DFT results

We ran harmonic transition-state theory on r2SCAN+rVV10//rev-vdW-DF2 on the reaction cyclo[C(CC)CHCHC(CH)CHCH]* → cyclo[C(C)CHCHC(CC)CHCH]* + H* on Ru(0001) (remark: the same calculation in rev-vdW-DF2 missed its lab check on barriers) and found that its decadic logarithm of the forward rate coefficient in s⁻¹ at 200 °C is 8.8, its decadic logarithm of the forward rate coefficient in s⁻¹ at 300 °C is 9.6, its decadic logarithm of the forward rate coefficient in s⁻¹ at 400 °C is 10.2 and its log10 of the reverse reaction rate per site in s⁻¹ at unit coverages and 300 °C is 6.8.